First-principles data

## GaN (P63mc) with Cd on 2.08% of the Ga sites (9.2×10²⁰ cm⁻³), periodic array of neutral dopants, at the undoped r2SCAN lattice, no spin-orbit coupling
LAK on r2SCAN geometries results
remark: the same calculation in HSE06 missed its lab check
calculated bandgap shift of the undoped host with the same number of holes and a uniform compensating background: 0.020 eV
upward shift of the absorption onset energy (pristine host, same hole density, uniform neutralising background): 0.247 eV
conductivity effective mass of the undoped host with an equal hole concentration in jellium: 1.47 mₑ
unscreened plasma frequency ħω_p (undoped host, same hole density, compensating jellium): 0.925 eV

## hydroxylated monoclinic HfO2(001) (bridging OH density 7.6 nm⁻²), band of the antisymmetric C-H stretch of CH3 bonded to Si (6 modes per cell) at the reacting site after the step O-H* + SiMe3(NMe2) → O-SiMe3* + HNMe2, 1.1 nm² cell
r2SCAN+rVV10 results
remark: such values missed their lab check in r2SCAN+rVV10; the product may have lower forms
minimum harmonic wavenumber among the band's modes: 3080 cm-1
maximum harmonic wavenumber among the band's modes: 3098 cm-1
harmonic frequency (E ⊥ surface): 3088 cm-1
harmonic frequency for in-plane polarization: 3093 cm-1

## Ru(0001)-p(2×2)-O (θ = 1/4, hcp sites), reacted PH3 (split into PH2 (on Ru) and H (on Ru)), coverage 0.99 per nm²
r2SCAN on r2SCAN+rVV10 geometries results
remark: other products may be lower
work function with the adsorbate present: 4.88 eV

## InGaZnO4 (P2/m), Pt migration by the interstitial mechanism, with its cations ordered, path: the lowest for long-range travel along one line, charge +2
PBEsol results
remark: a rival form or path lies close; not checked against measurements
lowest principal value of the migration dipole tensor, P_saddle − ⟨P_ground⟩ with the ground state averaged over its orientations (positive when it dilates the lattice): -4.6 eV
second-largest eigenvalue of the migration dipole tensor P_sad − ⟨Pgs⟩, ground state averaged over its orientations, positive sign for dilation: 3.0 eV
largest principal value of the saddle-point elastic dipole tensor relative to the orientationally averaged ground-state dipole tensor (positive for lattice expansion): 5.8 eV

## •Ga≡N3 defect near the interface of SiO2 on polar-face Al0.25Ga0.75N, 0.6 Å into the Al0.25Ga0.75N from interface 1, the metal face, (0001), of Al0.25Ga0.75N against SiO2, total charge 0, reaction: Ga• + H2O → Ga-OH + H
r2SCAN+rVV10 + transition-state theory with a kT/h prefactor results
remark: one path at one site in one model; the released atom ends up bonded, not free; may include a change elsewhere in the stack; the reactants have a lower arrangement; not checked against measurements
common logarithm of the forward rate coefficient in s⁻¹, with zero-point correction, at 125 °C: -4.1
common logarithm of the forward rate coefficient in s⁻¹, with zero-point correction, at 400 °C: 3.1

## 4H-carborundum (P6_3mc, #186), F-on-C substitution neighboring a C vacancy, 4H polytype, charge +2, spin 1/2, on the quasi-cubic site of C and the quasi-cubic site of C, about C1 symmetry, nucleus: C with 4 Si at 1.87 to 1.89 Å, 1.87 Å from the atom with the most spin
HSE06 results
¹³C hyperfine A-tensor eigenvalue closest to zero: 20.6 MHz
middle principal component of the carbon-13 HFC tensor (ordered by magnitude): 21.5 MHz
largest-magnitude principal value of the ¹³C hyperfine tensor: 37.5 MHz
part of the ¹³C hyperfine constant a_iso due to core-electron spin polarization: -5.21 MHz

## Si vacancy near the interface of SiO2 on 4H-SiC(11-20), 5.3 Å into the 4H-SiC from interface 2, at a site bonded to 4 C
HSE06 results
remark: one site in one model; the defect moves or rebonds away from this site; this method missed its lab check; includes rebonding
vertical 0 → -1 trap level referenced to the VBM of 4H-SiC: 2.88 eV
relaxation energy after the vertical transition from charge 0 to -1: 0.84 eV
vertical -1 → 0 trap level referenced to the VBM of 4H-SiC: 1.09 eV
relaxation energy after the vertical transition from charge -1 to 0: 0.96 eV
offset ΔQ of the potential energy minima in the configuration coordinate diagram, 0/-1: 9.6 amu^½ Å

## clean TiN(100), reaction Mo(PhEt)2 → C16H19Mo* + H* (by C-H scission, on the surface's metal atoms; Mo(PhEt)2 = bis(ethylbenzene)molybdenum) at a full inhibitor layer of pyridine (bound by pyridine → C5H4N* + ½ H2; 4.5 per nm²), less one molecule per cell,, 1.78 nm² cell, gas at 10 Pa
transition-state theory on rev-vdW-DF2//r2SCAN+rVV10 results
remark: not checked against measurements; an unconfirmed saddle; other bonds change too; with estimated vibrations
base-10 logarithm of the reverse rate coefficient in s⁻¹ at 250 °C: -0.6

## a-InGaZnO (In:Ga:Zn = 4:1:1), In atom (bonded to 6 O; 4.00 Å from the defect) at an O vacancy (charge 0; the missing O was bonded to 3 In and 1 Zn; nearest metals In at 1.7 Å, In at 2.1 Å, Zn at 2.3 Å, In at 2.4 Å and Zn at 3.3 Å)
HSE06 on r2SCAN geometries results
remark: such values missed their lab check, which had only other elements; a learned potential made the glass; it may ionize in a larger cell
indium-115 quadrupolar coupling C_Q: 216 MHz

## [CoCl3(OH)(H2O)2]⁻ in aqueous solution, octahedral, singlet
B3LYP-D4/C-PCM with no outer waters results
remark: a closed shell was kept, though an open one is lower
harmonic frequency of the highest-energy normal mode: 3800 cm-1

## clean Ir(111), C atom (in C14H17Ru; bonded to 3 H and C; 4.9 Å above the adsorbate-free surface's top heavy atom) of reacted Ru(EtCp)2 (split into C14H17Ru (on Ir) and H (on Ir)), coverage 0.98 per nm²
RPBE ΔSCF on r2SCAN+rVV10 geometries results
remark: not checked against measurements; other products may be lower; the hole is probably overscreened in this small cell; a charge-transfer final state, so the main line may lie higher
core-level C 1s binding-energy shift (relative to C bonded to 3 H and C in gaseous Ru(EtCp)2, after adding the adsorbate-free surface's work function): 0.58 eV

## Si(001)-(2×1):H surface, apart from the reacting sites, reaction PH3(g) → PH2* + H* (dissociative adsorption) at the two atoms of one dimer (bare Si and bare Si), 2.36 nm² cell
transition-state theory on RPBE//r2SCAN+rVV10 results
remark: r2SCAN+rVV10 missed its lab check on barriers
log10(k/s⁻¹) from the adsorbed state at 800 °C: 10.2
log10(k/s⁻¹) from the adsorbed state at 1000 °C: 10.6

## gaseous FeCp(OH), name: (cyclopentadienyl)(hydroxo)iron
ωB97M-V//ωB97X-D3(BJ) results
remark: a ground state's spin is unsure; spin-contaminated
cation relaxation energy (E_relaxed − E_neutral geometry): -0.23 eV

## Na_ad on free-standing ML InSe
rev-vdW-DF2 results
preferred charge state when the Fermi level lies at the middle of the band gap: 1 e

## B20 PtAl
PBEsol + Boltzmann transport results
remark: the same calculation in r2SCAN missed its lab check
electron mean free path λ at 295 K, from the ρλ product and the phonon-limited resistivity: 15.6 nm
current-weighted electron mean free path at 295 K: 18.2 nm

## Si–N bond-breaking reaction between HF and SiF2-NH in the Si3N4 model ring SiF2NH(SiH2NH)2 under aqueous conditions, 3 further explicit waters, etchant at 1 mol/L, associative path
PBE0-D3(BJ)/SMD//B3LYP-D4 results
remark: this method missed its lab check; the change with temperature is unreliable; ωB97M-V's Si-N barriers are far below those from measured etch rates
base-10 logarithm of the per-bond Eyring rate in s⁻¹ at 80 °C and an etchant concentration of 1 mol L⁻¹: 3.2